First-principles data

- clean (-111)-oriented monoclinic HfO2 surface, Cl atom (bonded to O of the surface) of reacted Cl2 (split into Cl (on O) and Cl (on Hf)), coverage 0.76 × 10¹⁴ cm⁻²: PBEsol ΔSCF on r2SCAN+rVV10 geometries (remark: its lab check passed, but had no case like this; other products may be lower; less sure, as electrons probably drifted into a level that the hole pulls down) Cl 2p3/2 core-level binding energy (CLBE, from the surface's pre-adsorption vacuum level, aligned to one measured peak) 205.87 eV
- adsorbate-free wurtzite-type ZnO(10-10), Cl atom (bonded to 2 Zn of the surface) of the adsorbed product of the step MoO2Cl* → MoO2* + Cl* (earlier: MoO2Cl2 dissociates at its bond to Cl), coverage 0.75 × 10¹⁴ cm⁻²: HSE06 ΔSCF on r2SCAN+rVV10 geometries (remark: its lab check passed, but had no case like this; the product may have lower forms) Cl 2p3/2 core-level binding energy (CLBE, from the surface's pre-adsorption vacuum level, aligned to one measured peak) 203.67 eV